Calculated properties

With r²SCAN, we obtain for an O atom (neighbours Zn at 2.05 Å (which has 5 O), In at 2.18 Å (5 O), In at 2.25 Å (6 O), In at 2.31 Å (5 O); 3.13 Å from the defect) at an O vacancy with one H 2.0 Å away (charge 0; as H on metal; the missing O was bonded to 2 In and 2 Zn; the metals nearest to the vacant site are Zn at 1.9 Å, In at 2.0 Å, In at 2.2 Å, Zn at 3.0 Å and Zn at 3.3 Å) in amorphous In-Zn-O with In:Zn = 1:2 (remark: not checked against measurements; a learned potential made the glass; it may ionize in a larger cell; this form is never the stable one in HSE06) a ¹⁷O isotropic hyperfine coupling constant of -37.0 MHz, a smallest-magnitude ¹⁷O A-tensor principal component of -29.4 MHz, a ¹⁷O hyperfine coupling Ayy (intermediate-magnitude principal value) of -29.5 MHz and a ¹⁷O HFC tensor principal value of greatest magnitude of -52.2 MHz.

With HSE06 on r2SCAN geometries, we obtain for an O atom (neighbours Ga at 1.86 Å (which has 4 O), Ga at 1.97 Å (4 O), Ga at 2.07 Å (5 O); 1.7 Å from the defect) at an O vacancy holding one H (charge 0; as H on metal; the missing O was bonded to 4 Ga; nearest metals Ga at 1.7 Å, Ga at 2.0 Å, Ga at 2.1 Å, Ga at 2.1 Å and Ga at 3.3 Å) in amorphous In-Ga-O with In:Ga = 1:2 (remark: not checked against measurements; a learned potential made the glass; this form is never the stable one in HSE06) a ¹⁷O isotropic hyperfine coupling constant of -77.0 MHz, a smallest-magnitude ¹⁷O A-tensor principal component of -60.0 MHz, a ¹⁷O hyperfine coupling Ayy (intermediate-magnitude principal value) of -61.0 MHz and a ¹⁷O HFC tensor principal value of greatest magnitude of -109 MHz.

With HSE06 on r2SCAN geometries, we obtain for an O atom (neighbours Ga at 1.87 Å (which has 4 O), Zn at 1.94 Å (3 O), Zn at 2.11 Å (4 O), In at 2.26 Å (5 O); 2.51 Å from the defect) at an O vacancy with one H 2.1 Å away (charge 0; as H on metal; the missing O was bonded to 1 In, 1 Ga and 2 Zn; the metals nearest to the vacant site are Zn at 1.6 Å, Zn at 1.9 Å, In at 2.2 Å, Ga at 3.0 Å and Ga at 3.5 Å) in amorphous phase of In-Ga-Zn-O with 1:1:2 cation stoichiometry (remark: not checked against measurements; a learned potential made the glass; it may ionize in a larger cell; this form is never the stable one in HSE06) a ¹⁷O isotropic hyperfine coupling constant of -27.8 MHz, a smallest-magnitude ¹⁷O A-tensor principal component of -22.8 MHz, a ¹⁷O hyperfine coupling Ayy (intermediate-magnitude principal value) of -23.0 MHz and a ¹⁷O HFC tensor principal value of greatest magnitude of -37.4 MHz.

With r²SCAN, we obtain for an O atom (neighbours In at 2.16 Å (which has 5 O), In at 2.30 Å (6 O), In at 2.30 Å (4 O), In at 2.40 Å (5 O), In at 2.48 Å (5 O); 2.68 Å from the defect) at an O vacancy holding one H (charge 0; as H on metal; the missing O was bonded to 2 In and 1 Ga; nearest metals Ga at 2.1 Å, In at 2.4 Å, In at 2.8 Å, In at 3.2 Å and In at 3.5 Å) in amorphous phase of In-Ga-Zn-O with 10:1:1 cation stoichiometry (remark: not checked against measurements; a learned potential made the glass; it may ionize in a larger cell; this form is never the stable one in HSE06) a ¹⁷O isotropic hyperfine coupling constant of -52.4 MHz, a smallest-magnitude ¹⁷O A-tensor principal component of -44.2 MHz, a ¹⁷O hyperfine coupling Ayy (intermediate-magnitude principal value) of -44.5 MHz and a ¹⁷O HFC tensor principal value of greatest magnitude of -68.4 MHz.

With r²SCAN, we obtain for an O atom (neighbours Zn at 1.95 Å (which has 4 O), Zn at 2.00 Å (4 O), Zn at 2.11 Å (4 O), In at 2.52 Å (4 O); 4.33 Å from the defect) at an O vacancy holding one H (charge 0; as H on metal; the missing O was bonded to 1 In, 1 Ga and 2 Zn; nearest metals Ga at 1.9 Å, Zn at 2.0 Å, Zn at 2.3 Å, In at 2.8 Å and Ga at 3.6 Å) in amorphous In-Ga-Zn oxide (In:Ga:Zn = 1:3:6) (remark: not checked against measurements; a learned potential made the glass; it may ionize in a larger cell; this form is never the stable one in HSE06) a ¹⁷O isotropic hyperfine coupling constant of -147 MHz, a smallest-magnitude ¹⁷O A-tensor principal component of -134 MHz, a ¹⁷O hyperfine coupling Ayy (intermediate-magnitude principal value) of -134 MHz and a ¹⁷O HFC tensor principal value of greatest magnitude of -174 MHz.

With r²SCAN, we obtain for an O atom (neighbours Zn at 1.87 Å (which has 2 O), Zn at 1.89 Å (4 O), Zn at 1.89 Å (4 O); 5.05 Å from the defect) at an O vacancy holding one H (charge 0; as H on metal; the missing O was bonded to 2 Ga and 1 Zn; nearest metals Ga at 1.7 Å, Zn at 2.0 Å, Ga at 2.9 Å, Zn at 3.0 Å and Zn at 3.3 Å) in amorphous Ga-Zn oxide (Ga:Zn = 1:5) (remark: not checked against measurements; a learned potential made the glass; it may ionize in a larger cell; this form is never the stable one in HSE06) a ¹⁷O isotropic hyperfine coupling constant of -55.6 MHz, a smallest-magnitude ¹⁷O A-tensor principal component of -49.7 MHz, a ¹⁷O hyperfine coupling Ayy (intermediate-magnitude principal value) of -50.0 MHz and a ¹⁷O HFC tensor principal value of greatest magnitude of -67.1 MHz.

With r²SCAN, we obtain for an O atom (neighbours Ga at 1.82 Å (which has 5 O), Zn at 1.90 Å (4 O), In at 2.12 Å (6 O); 4.23 Å from the defect) at an O vacancy holding one H (charge 0; as H on metal; the missing O was bonded to 3 Ga and 1 Zn; nearest metals Ga at 1.7 Å, Ga at 1.9 Å, Ga at 2.5 Å, Zn at 2.7 Å and Ga at 3.6 Å) in amorphous phase of In-Ga-Zn-O with 1:4:1 cation stoichiometry (remark: not checked against measurements; a learned potential made the glass; it may ionize in a larger cell; this form is never the stable one in HSE06) a ¹⁷O isotropic hyperfine coupling constant of -82.0 MHz, a smallest-magnitude ¹⁷O A-tensor principal component of -73.0 MHz, a ¹⁷O hyperfine coupling Ayy (intermediate-magnitude principal value) of -73.0 MHz and a ¹⁷O HFC tensor principal value of greatest magnitude of -101 MHz.

Calculations on an O atom (neighbours Ga at 1.84 Å (which has 4 O), Zn at 1.98 Å (4 O), Zn at 2.02 Å (3 O), Zn at 2.08 Å (5 O); 3.36 Å from the defect) at an O vacancy holding one H (charge 0; as H on metal; the missing O was bonded to 1 Ga and 3 Zn; nearest metals Zn at 1.8 Å, Ga at 1.9 Å, Zn at 1.9 Å, Zn at 2.0 Å and Zn at 3.7 Å) in amorphous Ga-Zn-O with Ga:Zn = 1:1 with HSE06 on r2SCAN geometries (remark: not checked against measurements; a learned potential made the glass; it may ionize in a larger cell; this form is never the stable one in HSE06) yield a ¹⁷O isotropic hyperfine coupling constant of -52.1 MHz, a smallest-magnitude ¹⁷O A-tensor principal component of -44.8 MHz, a ¹⁷O hyperfine coupling Ayy (intermediate-magnitude principal value) of -44.9 MHz and a ¹⁷O HFC tensor principal value of greatest magnitude of -66.7 MHz.

With HSE06 on r2SCAN geometries, we obtain for an O atom (neighbours Zn at 2.03 Å (which has 4 O), In at 2.07 Å (5 O), In at 2.12 Å (5 O), In at 2.42 Å (4 O); 4.47 Å from the defect) at an O vacancy holding one H (charge 0; as H on metal; the missing O was bonded to 1 In, 1 Ga and 1 Zn; nearest metals Ga at 1.7 Å, Zn at 2.2 Å, In at 2.6 Å, Zn at 3.1 Å and Zn at 3.5 Å) in amorphous InGaZnO4 of low density (5.53 g/cm³) (remark: not checked against measurements; a learned potential made the glass; this form is never the stable one in HSE06) a ¹⁷O isotropic hyperfine coupling constant of -99.0 MHz, a smallest-magnitude ¹⁷O A-tensor principal component of -88.0 MHz, a ¹⁷O hyperfine coupling Ayy (intermediate-magnitude principal value) of -89.0 MHz and a ¹⁷O HFC tensor principal value of greatest magnitude of -122 MHz.

With HSE06 on r2SCAN geometries, we obtain for an O atom (neighbours Ga at 1.83 Å (which has 4 O), Ga at 1.88 Å (3 O), Zn at 2.00 Å (4 O); 3.03 Å from the defect) at an O vacancy holding one H (charge 0; as H on metal; the missing O was bonded to 1 In and 2 Ga; nearest metals Ga at 1.7 Å, In at 2.2 Å, Ga at 2.8 Å, Ga at 2.8 Å and Ga at 3.3 Å) in amorphous In-Ga-Zn oxide (In:Ga:Zn = 1:3:2) (remark: not checked against measurements; a learned potential made the glass; this form is never the stable one in HSE06) a ¹⁷O isotropic hyperfine coupling constant of -71.4 MHz, a smallest-magnitude ¹⁷O A-tensor principal component of -59.7 MHz, a ¹⁷O hyperfine coupling Ayy (intermediate-magnitude principal value) of -60.1 MHz and a ¹⁷O HFC tensor principal value of greatest magnitude of -94.3 MHz.

With r²SCAN, we obtain for an O atom (neighbours Ga at 1.82 Å (which has 3 O), Zn at 1.93 Å (5 O), Ga at 2.00 Å (5 O); 3.63 Å from the defect) at an O vacancy holding one H (charge 0; as H on metal; the missing O was bonded to 3 Ga; nearest metals Ga at 1.8 Å, Ga at 1.9 Å, Ga at 2.5 Å, Ga at 3.0 Å and Zn at 3.0 Å) in amorphous Ga-Zn-O with Ga:Zn = 5:1 (remark: not checked against measurements; a learned potential made the glass; this form is never the stable one in HSE06) a ¹⁷O isotropic hyperfine coupling constant of -33.1 MHz, a smallest-magnitude ¹⁷O A-tensor principal component of -21.8 MHz, a ¹⁷O hyperfine coupling Ayy (intermediate-magnitude principal value) of -22.2 MHz and a ¹⁷O HFC tensor principal value of greatest magnitude of -55.2 MHz.

Calculations on an O atom (neighbours Ga at 1.86 Å (which has 4 O), Zn at 1.99 Å (3 O), Zn at 2.13 Å (4 O), In at 2.20 Å (5 O); 2.46 Å from the defect) at an O vacancy holding one H (charge 0; as H on metal; the missing O was bonded to 2 In and 2 Zn; nearest metals Zn at 2.0 Å, In at 2.1 Å, In at 2.1 Å, Zn at 3.2 Å and Zn at 3.5 Å) in amorphous phase of In-Ga-Zn-O with 5:1:3 cation stoichiometry with r²SCAN (remark: not checked against measurements; a learned potential made the glass; it may ionize in a larger cell; this form is never the stable one in HSE06) yield a ¹⁷O isotropic hyperfine coupling constant of -42.7 MHz, a smallest-magnitude ¹⁷O A-tensor principal component of -34.3 MHz, a ¹⁷O hyperfine coupling Ayy (intermediate-magnitude principal value) of -34.7 MHz and a ¹⁷O HFC tensor principal value of greatest magnitude of -59.1 MHz.

Calculations on an O atom (neighbours Ga at 1.86 Å (which has 5 O), In at 2.06 Å (6 O), In at 2.06 Å (3 O); 3.83 Å from the defect) at an O vacancy (charge +1; the missing O was bonded to 1 In and 2 Ga; nearest metals In at 2.1 Å, Ga at 2.2 Å, Ga at 2.4 Å, Ga at 2.8 Å and Ga at 2.8 Å) in amorphous In-Ga-O with In:Ga = 1:5 with r²SCAN (remark: not checked against measurements; a learned potential made the glass; this form is never the stable one in HSE06) yield a ¹⁷O isotropic hyperfine coupling constant of -72.1 MHz, a smallest-magnitude ¹⁷O A-tensor principal component of -60.5 MHz, a ¹⁷O hyperfine coupling Ayy (intermediate-magnitude principal value) of -60.8 MHz and a ¹⁷O HFC tensor principal value of greatest magnitude of -94.9 MHz.

With LAK on r2SCAN geometries, we obtain for an O atom (neighbours Ga at 1.86 Å (which has 3 O), Zn at 2.04 Å (4 O), In at 2.21 Å (5 O), In at 2.29 Å (6 O); 3.42 Å from the defect) at an O vacancy holding one H (charge 0; as H on metal; the missing O was bonded to 1 In, 1 Ga and 2 Zn; nearest metals Zn at 1.8 Å, Ga at 1.9 Å, Zn at 2.1 Å, In at 2.6 Å and Zn at 3.3 Å) in amorphous phase of In-Ga-Zn-O with 4:2:3 cation stoichiometry (remark: not checked against measurements; a learned potential made the glass; it may ionize in a larger cell; this form is never the stable one in HSE06) a ¹⁷O isotropic hyperfine coupling constant of -94.0 MHz, a smallest-magnitude ¹⁷O A-tensor principal component of -85.0 MHz, a ¹⁷O hyperfine coupling Ayy (intermediate-magnitude principal value) of -86.0 MHz and a ¹⁷O HFC tensor principal value of greatest magnitude of -109 MHz.

With HSE06 on r2SCAN geometries, we obtain for an O atom (neighbours Zn at 1.88 Å (which has 3 O), Zn at 2.01 Å (4 O), Zn at 2.02 Å (4 O), Zn at 2.10 Å (4 O); 2.3 Å from the defect) at an O vacancy with one H 4.0 Å away (charge 0; as H on metal; the missing O was bonded to 4 Zn; the metals nearest to the vacant site are Zn at 1.7 Å, Zn at 1.9 Å, Zn at 2.0 Å, In at 2.5 Å and Zn at 3.2 Å) in amorphous In-Ga-Zn oxide (In:Ga:Zn = 5:1:6) (remark: not checked against measurements; a learned potential made the glass; it may ionize in a larger cell; this form is never the stable one in HSE06) a ¹⁷O isotropic hyperfine coupling constant of -32.4 MHz, a smallest-magnitude ¹⁷O A-tensor principal component of -21.4 MHz, a ¹⁷O hyperfine coupling Ayy (intermediate-magnitude principal value) of -21.6 MHz and a ¹⁷O HFC tensor principal value of greatest magnitude of -54.2 MHz.

Calculations on an O atom (neighbours Ga at 1.84 Å (which has 4 O), Ga at 1.92 Å (5 O), In at 2.09 Å (3 O); 3.46 Å from the defect) at an O vacancy holding one H (charge 0; as H on metal; the missing O was bonded to 2 In and 1 Ga; nearest metals In at 1.7 Å, Ga at 2.0 Å, In at 2.2 Å, Zn at 3.8 Å and In at 3.9 Å) in amorphous In-Ga-Zn oxide (In:Ga:Zn = 2:1:1) with HSE06 on r2SCAN geometries (remark: not checked against measurements; a learned potential made the glass; it may ionize in a larger cell; this form is never the stable one in HSE06) yield a ¹⁷O isotropic hyperfine coupling constant of -38.9 MHz, a smallest-magnitude ¹⁷O A-tensor principal component of -29.3 MHz, a ¹⁷O hyperfine coupling Ayy (intermediate-magnitude principal value) of -29.4 MHz and a ¹⁷O HFC tensor principal value of greatest magnitude of -58.1 MHz.

Calculations on an O atom (neighbours Ga at 1.83 Å (which has 3 O), In at 2.16 Å (5 O), In at 2.20 Å (6 O); 4.43 Å from the defect) at an O vacancy holding one H (charge 0; as H on metal; the missing O was bonded to 3 In; nearest metals In at 1.9 Å, In at 2.3 Å, In at 2.8 Å, In at 3.1 Å and Ga at 3.1 Å) in amorphous phase of In-Ga-Zn-O with 4:1:1 cation stoichiometry with LAK on r2SCAN geometries (remark: not checked against measurements; a learned potential made the glass; the structure isn't a minimum in HSE06; this form is never the stable one in HSE06) yield a ¹⁷O isotropic hyperfine coupling constant of -50.6 MHz, a smallest-magnitude ¹⁷O A-tensor principal component of -35.5 MHz, a ¹⁷O hyperfine coupling Ayy (intermediate-magnitude principal value) of -36.0 MHz and a ¹⁷O HFC tensor principal value of greatest magnitude of -80.3 MHz.

With LAK on r2SCAN geometries, we obtain for an O atom (neighbours Ga at 1.92 Å (which has 4 O), Ga at 2.00 Å (4 O), Ga at 2.05 Å (5 O), Zn at 2.20 Å (4 O); 2.88 Å from the defect) at an O vacancy (charge +1; the missing O was bonded to 3 Ga; nearest metals Ga at 1.6 Å, Ga at 2.1 Å, Ga at 2.2 Å, Ga at 3.1 Å and Zn at 3.3 Å) in amorphous Ga-Zn oxide (Ga:Zn = 2:1) (remark: not checked against measurements; a learned potential made the glass; this form is never the stable one in HSE06) a ¹⁷O isotropic hyperfine coupling constant of -34.0 MHz, a smallest-magnitude ¹⁷O A-tensor principal component of -24.5 MHz, a ¹⁷O hyperfine coupling Ayy (intermediate-magnitude principal value) of -24.7 MHz and a ¹⁷O HFC tensor principal value of greatest magnitude of -52.9 MHz.